Formula  System  Method  Remark  Shortest distance from the molecule's Ru to an inhibitor's O [Å]  Height of the precursor's Ru above the undisturbed layer's top heavy atom [Å]  Net Bader charge of the adsorbed molecule [e]
amorphous SiO2 with 4.1 OH per nm²  RuO4 adsorbed on a full inhibitor layer of trimethoxy(phenyl)silane (bound by SiPh(OMe)3 + H* → SiC8H11O2* + CH4O; 2.1 per nm²), 1.45 nm² cell  r2SCAN+rVV10  one patch of a glass that a learned potential made; the slab has a lower form  3.37  -1.2  -0.04